Calculated properties

When the intermediate in the aqueous oxidation of the Si-H bond of Si(SiH3)3-H (a cluster model of silicon) by ClO⁻ (3 further explicit waters, etchant at 1 mol/L, multistep oxidation; at this point: adduct) is calculated with B3LYP-D4/C-PCM, the Si-H distance (bond to the leaving group) is 1.496 Å, the Si-O distance (new bond) is 1.930 Å and the angle between the new bond and the bond to the leaving group is 90 degrees.
We ran r2SCAN+rVV10 on a free-standing (011) film of 6 cation layers cut from polar orthorhombic (Pca21) ZrO2 (polar axis c, with 3 H2O taken up on each face and 1 × (H⁺ taken off on the positive face and H⁺ added on the negative face) per 38 Å² cell) (remark: not checked against measurements) and found that its mean bond length in cation layer 1 (counted from the polarization's positive face) is 2.124 Å, its mean bond length in cation layer 2 (counted from the polarization's positive face) is 2.160 Å, its mean bond length in cation layer 3 (counted from the polarization's positive face) is 2.147 Å, its mean bond length in cation layer 4 (counted from the polarization's positive face) is 2.150 Å, its mean bond length in cation layer 5 (counted from the polarization's positive face) is 2.147 Å and its mean bond length in cation layer 6 (counted from the polarization's positive face) is 2.132 Å.
When MoBr4 (g) + 2 BH3 (g) = Mo (s) + 2 BHBr2 (g) + 2 H2 (g) is calculated with r2SCAN+rVV10//rev-vdW-DF2 (remark: this method missed its lab check, putting depositions too far uphill), the electronic reaction energy is -1.89 eV, the reaction free energy with each gas at 1 bar (200 °C) is -2.40 eV, the reaction free energy with each gas at 1 bar (300 °C) is -2.49 eV and the reaction free energy with each gas at 1 bar (400 °C) is -2.57 eV.
We ran RPBE//r2SCAN+rVV10 on the removal of one surface atom as GeF2(g) on initially bare Ge(100), with buckled dimers (p(2×2)), after adsorbing 4.7 HF per nm² (1.28 nm² cell) (remark: not checked against measurements; a rebuilt layer, which a real surface needn't reach; an upper bound) and found that its removal energy (at the easiest site found, with any ligands taken from the surface) is 0.67 eV.
We ran RPBE//r2SCAN+rVV10 on the etch step CH3F(g) → CH3 (on 1 O) + F (on 1 Ti) (CH3F breaking its C-F bond) on clean TiO2(110) (rutile) (1.15 nm² supercell) (remark: not checked against measurements; sensitive to the slab's thickness) and found that its adsorption energy before reaction (negative if bound) is -0.03 eV and its reaction energy (from the separated reactants to the product) is -0.96 eV.
We ran scalar-relativistic r2SCAN on an isolated neutral La–La atom pair (lowest-lying state found, central collision (b = 0), energy in the centre-of-mass frame) (remark: not checked against measurements) and found that its distance of closest approach (at 300 eV) is 1.021 Å, its distance of closest approach (at 1000 eV) is 0.746 Å and its distance of closest approach (at 3000 eV) is 0.538 Å.
We ran ωB97X-D3(BJ) on the gas-phase complex formed between MoCl5 and SiF(OH)(OSiH3)2 before they react to yield Mo(OSiF(OSiH3)2)Cl4 and HCl (doublet; second reactant: a molecular model of a silanol beside a fluoride; surface modeled: silica) and found that its entropy at 298 K and 1 bar relative to the separated reactants is -216.2 J/(mol K), its total Hirshfeld charge on the first reactant's atoms is -0.03 e and its net spin population on the first reactant's atoms is 0.98.
We ran DD-r2SCAN on the Hf vacancy (V_Hf) in hafnon (HfSiO4) (total spin moment of 2 μB in the +2 charge state and 1 μB in the +1 charge state, with a metastable structure in the +1 charge state) (remark: such values missed their lab check) and found that its emission width at 0 K (electron capture at charge +2) is 0.60 eV.
When the surface dissociation step CH3CH(C)CH3* + * → CH3C(C)CH3* + H* on Al/Co-terminated CoAl(110) is calculated with optB88-vdW//rev-vdW-DF2 (remark: the same calculation in rev-vdW-DF2 missed its lab check), the activation barrier from the adsorbed reactant is 0.71 eV.
When a Mo atom (in ClMoO2; bonded to 2 O and Cl, and to 2 Si and Ti of the surface) of reacted MoO2Cl2 (split into ClMoO2 (on Si and Ti) and Cl (on Ti)) on bare C54-TiSi2(001) (coverage 0.64 per nm²) is calculated with r2SCAN+rVV10 (remark: the thin slab distorts; the surface is metastable, as it has a lower form; other products may be lower), the shortest bond length Mo-O is 1.85 Å, the longest bond length Mo-O is 1.97 Å, the bond length Mo-Cl is 2.42 Å, the shortest bond length Mo-Si (to the surface) is 2.34 Å, the longest bond length Mo-Si (to the surface) is 2.54 Å and the bond length Mo-Ti (to the surface) is 3.13 Å.
When the reaction O-H* + Ru(tmm)(CO)3 → O-Ru(CO)3(tmm·H)* (Ru(tmm)(CO)3 = tricarbonyl(trimethylenemethane)ruthenium) at a full inhibitor layer of bis(dimethylamino)dimethylsilane (bound by SiMe2(NMe2)2 + H* → SiC4H12N* + C2H7N; 1.4 per nm²) on Cu2O(100) model of the Cu native oxide, with 5.6 bridging OH sites per nm² (surface cell area 1.43 nm²) is calculated with optB88-vdW//r2SCAN+rVV10 (remark: not checked against measurements), the transition-state energy (relative to the separated reactants) is 0.72 eV, the activation barrier (from the adsorbed state) is 1.48 eV, the shift of the transition-state energy by the inhibitor (inhibited less uninhibited surface, each at its best site) is 0.55 eV and the reaction energy (from the separated reactants to the adsorbed products) is 0.15 eV.
When an In atom (with a share of the trapped electrons; neighbours O at 2.20, 2.22, 2.23 and 2.25 Å; nearest metal In at 2.91 Å; 1.82 Å from the defect) at an O vacancy holding one H (charge -1; as H on metal; the missing O was bonded to 2 In, 1 Ga and 1 Zn; nearest metals In at 1.8 Å, In at 1.9 Å, In at 2.7 Å, In at 3.3 Å and Ga at 3.6 Å) in amorphous phase of In-Ga-Zn-O with 5:1:3 cation stoichiometry is calculated with HSE06 on r2SCAN geometries (remark: such values missed their lab check, which had only other elements; a learned potential made the glass; it may ionize in a larger cell; metals trap two of the electrons, and in HSE06 such forms are almost never as stable as charge +1), the quadrupole coupling C_Q of ¹¹⁵In is 250 MHz and the field-gradient asymmetry η is 0.69.